{"compound": "monoclinic ordered Si0.125Ge0.875", "space_group": "Cm", "system": "neutral point defect Vac_{Ge} (site 6 of 7), 32-atom simulation cell, Ge-rich chemical potentials", "method": "DFT-LDA", "remark": "doubtful: it includes the strain energy of another functional's geometry", "defect formation energy [eV]": 2.57}
{"compound": "orthorhombic PtSnMn2Cu4S8", "space_group": "Amm2", "method": "GGA-PBE", "remark": "doubtful: it includes the strain energy of another functional's geometry", "energy of formation [eV per atom]": -0.32}
{"compound": "ZrTiSi4", "space_group": "F222", "system": "neutral Zr vacancy, 36-atom cell", "method": "GGA-PBE", "density of states within about 0.4 eV of the Fermi level [states/eV per atom]": 0.428}
{"compound": "tetragonal Ba5Si3", "space_group": "P4/ncc", "system": "neutral point defect Vac_{Si} (next to 1 Si), 32-atom simulation cell, Si-rich chemical potentials", "method": "r²SCAN", "defect formation energy [eV]": 1.75}